| compound | symmetry | system | functional | remark | result | experiment |
|---|---|---|---|---|---|---|
| VWN₂ | #44 | - | AM05 | - | mean density of states in a window of roughly ±0.2 eV centred on EF 0.491 states/eV per atom; Fermi velocity averaged over the Fermi surface 4.105 10⁵ m/s | - |
| TiMoN | I41md | +1.6% biaxial strain in the (001) plane | MS2 | - | mean density of states in a window of roughly ±0.2 eV centred on EF 0.808 states/eV per atom | - |
| Ca₃Au₃SbPAs | #174 | - | DFT-LDA | doubtful | mean density of states in a window of roughly ±0.2 eV centred on EF 0.061 states/eV per atom | - |
| TaMoSe₂Te₂ | #187 | - | r2SCAN+rVV10 | - | mean density of states in a window of roughly ±0.2 eV centred on EF 0.819 states/eV per atom | - |
| RuSn₂ | #140 | under 20 GPa | WC | - | mean density of states in a window of roughly ±0.2 eV centred on EF 0.562 states/eV per atom | - |
| Cr₅VC₄ | #164 | - | GGA-PBE | - | mean density of states in a window of roughly ±0.2 eV centred on EF 0.889 states/eV per atom | - |
| CuSn₃O₄ | - | 2D sheet | PBEsol+U | - | mean density of states in a window of roughly ±0.2 eV centred on EF 0.159 states/eV per atom | - |
| Na3As-type Rb₃As | - | -2% (0001) biaxial strain | PBE+D4 | doubtful | mean density of states in a window of roughly ±0.2 eV centred on EF 0.085 states/eV per atom | - |
| HfTa2Ge6 | C222 | -3% biaxial strain in the (100) plane, other dimensions held | r2SCAN meta-GGA | - | mean density of states in a window of roughly ±0.2 eV centred on EF 0.222 states/eV per atom; strain-induced change in total energy 43.40 meV per atom; direction-averaged in-plane stress σip (positive for tension) -14.94 GPa | - |
| WTaS₃Se | - | 2D sheet | PW91 | - | mean density of states in a window of roughly ±0.2 eV centred on EF 0.483 states/eV per atom | - |
| CsCl-type RuGa | - | lattice parameters set to RuAl values | GGA-PBEsol | - | mean density of states in a window of roughly ±0.2 eV centred on EF 0.851 states/eV per atom; Fermi velocity averaged over the Fermi surface 5.009 10⁵ m/s; directionally averaged bare plasma frequency 7.615 eV; directionally averaged resistivity–mean free path product 5.660 10⁻¹⁶ Ω m² | - |
| ordered Hf₀.₅Zr₀.₅N | #187 | +1.6% (0001) biaxial strain | DFT-LDA | - | mean density of states in a window of roughly ±0.2 eV centred on EF 0.242 states/eV per atom; strain-induced change in total energy 11.01 meV per atom; direction-averaged in-plane stress σip (positive for tension) 9.970 GPa | - |
| Fe₆GeAs | #166 | lattice parameters set to Ru₆GeAs values | GGA-PBE | - | mean density of states in a window of roughly ±0.2 eV centred on EF 0.984 states/eV per atom; spin polarization near the Fermi level -55.00 %; highest spin magnetic moment among all atomic sites 2.740 μB | - |
| CdGePBi | #160 | - | rev-vdW-DF2 | doubtful | mean density of states in a window of roughly ±0.2 eV centred on EF 0.290 states/eV per atom | - |
| Hf₂TiSe₄Te₂ | #156 | - | r2SCAN+rVV10 | - | mean density of states in a window of roughly ±0.2 eV centred on EF 0.263 states/eV per atom | - |
| Ag₃Cu₃Sn₂ | #187 | - | r2SCAN meta-GGA | - | mean density of states in a window of roughly ±0.2 eV centred on EF 0.253 states/eV per atom | - |
| Ti₃HfCN₃ | #38 | +2.25% (100) biaxial strain | DFT-LDA | - | mean density of states in a window of roughly ±0.2 eV centred on EF 0.377 states/eV per atom | - |
| TaTiCN | R3m | - | GGA-PBEsol | - | mean density of states in a window of roughly ±0.2 eV centred on EF 0.324 states/eV per atom; Fermi velocity averaged over the Fermi surface 6.829 10⁵ m/s | - |
| Mo6GaAs | Pm-3 | on the lattice of Mo6GaSb | r2SCAN meta-GGA | - | mean density of states in a window of roughly ±0.2 eV centred on EF 0.500 states/eV per atom | - |
| CsCl-type NiAl | - | under 1.5 GPa | GGA-PBEsol | - | mean density of states in a window of roughly ±0.2 eV centred on EF 0.409 states/eV per atom; Fermi velocity averaged over the Fermi surface 7.067 10⁵ m/s | - |
| PdNiGe₂ | #31 | +3.6% (001) biaxial strain | r2SCAN meta-GGA | - | mean density of states in a window of roughly ±0.2 eV centred on EF 0.287 states/eV per atom | - |
| NbWS₄ | - | 2D sheet, under an in-plane biaxial strain of +2.4% | r2SCAN meta-GGA | - | mean density of states in a window of roughly ±0.2 eV centred on EF 0.361 states/eV per atom; strain-induced change in total energy 18.32 meV per atom; mean in-plane 2D stress (positive = tensile) 3.719 N/m | - |
| Ta₃Mo₂C₅ | #71 | +2% biaxial (100) strain at constant perpendicular cell length | r2SCAN+SOC | - | mean density of states in a window of roughly ±0.2 eV centred on EF 0.453 states/eV per atom | - |
| TaCu | #166 | - | r2SCAN+rVV10 | - | mean density of states in a window of roughly ±0.2 eV centred on EF 0.720 states/eV per atom | - |
| Co₆Zn₂BN | #123 | - | AM05 | - | mean density of states in a window of roughly ±0.2 eV centred on EF 1.048 states/eV per atom; spin polarization near the Fermi level -43.99 %; highest spin magnetic moment among all atomic sites 0.510 μB | - |
| TiVI₆ | #162 | - | GGA-PBE | - | mean density of states in a window of roughly ±0.2 eV centred on EF 0.579 states/eV per atom; spin polarization near the Fermi level 55.89 %; highest spin magnetic moment among all atomic sites 2.052 μB | - |
| Fe3Co3Si2 | R3m | -1.5% biaxial strain in the (0001) plane | GGA-PBEsol | doubtful | mean density of states in a window of roughly ±0.2 eV centred on EF 0.473 states/eV per atom; spin polarization near the Fermi level -8.44 % | - |
| NbMoSe₄ | - | 2D sheet, under an in-plane biaxial strain of +2.25% | DFT-LDA | - | mean density of states in a window of roughly ±0.2 eV centred on EF 0.585 states/eV per atom | - |
| BaCuRuAs₂ | #119 | +3% strain along the [001] axis, no transverse cell relaxation | GGA-PBEsol | - | mean density of states in a window of roughly ±0.2 eV centred on EF 0.759 states/eV per atom | - |
| Re2SSe3 | P3m1 | - | PBE+D3(BJ) | - | mean density of states in a window of roughly ±0.2 eV centred on EF 0.716 states/eV per atom | - |
| Ni2SiAl | P4/mmm | on the lattice of Ni2GaAl | r2SCAN meta-GGA | - | mean density of states in a window of roughly ±0.2 eV centred on EF 0.273 states/eV per atom; Fermi velocity averaged over the Fermi surface 8.080 10⁵ m/s; highest spin magnetic moment among all atomic sites 0.000 μB | - |
| Au | Fm-3m | - | GGA-PBE | - | mean density of states in a window of roughly ±0.2 eV centred on EF 0.290 states/eV per atom; Fermi velocity averaged over the Fermi surface 13.31 10⁵ m/s; GH 18.84 GPa; Young's modulus E in the Hill approximation 54.10 GPa; single-crystal elastic constant C11 155.1 GPa; single-crystal elastic constant C12 132.9 GPa | shear modulus 27.6 GPa, Young's modulus 80 GPa (fcc, 298 K), C11 196 GPa (single crystal), C12 157 GPa (single crystal, 298 K, adiabatic) |